Q: What does SOGGA give for Co4 Pt1 Si5 in P4/m (remark: doubtful: it includes the strain energy of another functional's geometry)?
A: The energy of formation is -0.55 eV/atom.

Q: What does r2SCAN+rVV10 give for Mo3 S3 Se7 Sn2 in P3m1?
A: The energy of formation is -0.42 eV/atom.

Q: What does MS2 give for ordered Mg0.4Zn0.6S0.2Te0.8 in R3m (remark: doubtful: it includes the strain energy of another functional's geometry)?
A: The energy of formation is -0.61 eV/atom.

Task: estimate the r²SCAN result for ordered CaZn3Si0.5Ge0.5 in Amm2 (remark: doubtful).
Answer: mean distance to the nearest neighbour 2.599 Å

Q: What does N12 give for KTlO in C2/m?
A: The hole mass (harmonic mean over directions) is 1.724 m_e.

Task: estimate the HSE06+D3(BJ) result for selenium monoxide (SeO) in Ama2.
Answer: computed band gap 1.17 eV

Q: What does r2SCAN+rVV10 give for Ca1 Co2 Sn2 in I4/mmm?
A: The density of states within about 0.2 eV of the Fermi level is 0.465 states/eV per atom.

Task: estimate the r²SCAN result for LaPd4Zn in P-6m2.
Answer: density of states within about 0.2 eV of the Fermi level 0.383 states/eV per atom and energy relative to the Cmmm structure 74.73 meV/atom

Q: What does r2SCAN+D3(BJ) give for Al1 Ba3 Ge1 Sn2 in Imm2 ([100] axis strained by -4.5%, remaining dimensions unchanged)?
A: The density of states within about 0.2 eV of the Fermi level is 0.483 states/eV per atom, the energy relative to the unstrained cell is 17.47 meV/atom and the uniaxial stress, positive in tension is -3.792 GPa.

Q: What does HSE give for Cd1 La3 O1 in Pm-3m (remark: doubtful: it includes the strain energy of another functional's geometry)?
A: The energy of formation is -1.39 eV/atom.

Task: estimate the N12 result for Mo1 Nb10 in C2/m (external pressure of 4 GPa).
Answer: density of states within about 0.4 eV of the Fermi level 1.305 states/eV per atom

Q: What does MGGAC give for Co2 Fe1 Ru1 Y4 in Pm (under biaxial strain of +1.5% in the (010) plane)?
A: The computed band gap is 0.00 eV.

Q: What does HSE give for Cu1 F6 Pt1 in P-1?
A: The net moment is 0.12 μB/atom.

Q: What does HSE give for Re3 Si1 in Fm-3m (with the lattice vectors of Ti3Si) (remark: doubtful)?
A: The mean Fermi velocity is 3.932 10⁵ m/s.

Q: What does G0W0+BSE give for Cl3 O1 P1 in Pmn2_1?
A: The binding energy of the lowest direct exciton is 3.024 eV, the energy of the lowest bright exciton is 7.181 eV, the onset of strong absorption (10 per μm) is 7.044 eV, the reflectance at 589 nm is 4.421 % and the refractive index at 589 nm is 1.532.

Task: estimate the HSE result for Cd2TaN3 in C2/m (+0.8% uniaxial strain along [100]).
Answer: computed band gap 2.19 eV

Q: What does r²SCAN give for Ti5Co6Ni in Immm (at 3 GPa)?
A: The longest distance from Ni to its first shell of neighbours is 2.641 Å and the change in volume is -1.426 %.

Q: What does GGA-PBEsol give for MgCd3Se3Te in Pmm2?
A: The volume is 23.2 Å³/atom.

Q: What does MACE-MPA-0 (machine-learned potential) give for MnO in R-3m (-1.2% biaxial strain in the (0001) plane) (remark: doubtful)?
A: The energy relative to the unstrained cell is 3.351 meV/atom and the mean in-plane stress, positive in tension is -3.853 GPa.

Q: What does HSEsol give for Al2 Mn1 Ta1 in P4/mmm (remark: doubtful: it relaxed to a cell whose proportions differ from the given one's by over 8%)?
A: The bulk modulus is 118 GPa.

Q: What does GW (G0W0 from r2SCAN) give for aluminum selenide (Al2Se3) in Pna2_1 (under uniaxial strain of +0.8% in the [100] direction)?
A: The computed smallest direct gap is 2.089 eV.
Measurements on unstrained Al2Se3 (wurtzite, P63mc) find a band gap of 3.1 eV (298 K).

Task: estimate the mBJ result for Mg4SSe2Te in Ama2.
Answer: hole mass (harmonic mean over directions) 0.653 m_e and median energy of the optical transitions 6.983 eV

Task: estimate the TM result for Y5Ti3N8 in R-3m (C2/m order with 50% unlike pairs) (remark: doubtful: it includes the strain energy of another functional's geometry).
Answer: energy of formation -1.72 eV/atom

Q: What does vdW-DF2 give for Se8 Ta3 W1 in P-6m2?
A: The density of states within about 0.4 eV of the Fermi level is 0.572 states/eV per atom.